{"compound": "hexagonal TiCuLa3Se7", "space_group": "P63", "method": "DFT (PBEsol)", "remark": "doubtful", "hole conductivity effective mass (directional harmonic mean) [mₑ]": 1.573}